r2SCAN meta-GGA run on Au2 Ge1 O4 Sr1 in I222, no. 23, uniaxial ε_[010] = -3%, ε_⊥ = 0 finished: theoretical band gap = 0.3 eV
HSE06+D3(BJ) run on C10H16N4O4 in P2_1/c, no. 14 finished: theoretical smallest direct gap = 4.926 eV
DFT (PBEsol) run on Bi1 Nb1 Ti1 in P4/nmm, no. 129 finished: lowest optical phonon at the zone centre (negative if imaginary) = 76.06 cm⁻¹
GW (G0W0 from r²SCAN) run on Ge2SeTe, sheet, +3% uniaxial strain along a shortest lattice vector finished: theoretical band gap = 1.0 eV
r²SCAN+rVV10 run on CHN5O3 in Cc, no. 9 (remark: doubtful) finished: hole mass (harmonic mean over directions) = 4.188 m_e
PBEsol+SOC run on Sn2SSe in P-4m2 finished: density of states within about 0.2 eV of the Fermi level = 0.570 states/eV per atom
DFT (PBEsol) run on Co1 Ta2 in I4/mcm, no. 140, +1.5% axial strain in the [110] direction finished: theoretical band gap = 0.0 eV [measured: unstrained Co1 Ta2 (C16, I4/mcm): band gap 0 eV (a metal, no gap)]
HSE06+D3 run on Se5 Ta2 in Pmmn, no. 59, (001) in-plane biaxial strain of -3%, no out-of-plane cell relaxation finished: theoretical smallest direct gap = 1.149 eV, hole mass (harmonic mean over directions) = 0.562 m_e, energy relative to the unstrained cell = 14.98 meV/atom, mean in-plane stress, positive in tension = -2.343 GPa
TASK run on ordered RhIn0.25Al0.75 in P4/mmm, no. 123, -1% (001) biaxial strain finished: density of states within about 0.2 eV of the Fermi level = 0.272 states/eV per atom
r2SCAN meta-GGA run on Fe1 Li1 O3 Zn1 in C2, no. 5 finished: volume = 9 Å³ per atom
r2SCAN meta-GGA run on YbHOSe in P21/m finished: density = 7.077 g/cm³, mean distance to the nearest neighbour = 1.738 Å, lattice constant a = 5.599 Å, lattice constant b = 3.918 Å, lattice constant c = 6.316 Å, β of the conventional cell = 114.3 °
rVV10 run on C4H4N2O3 in P-1, at 1.5 GPa finished: theoretical smallest direct gap = 2.477 eV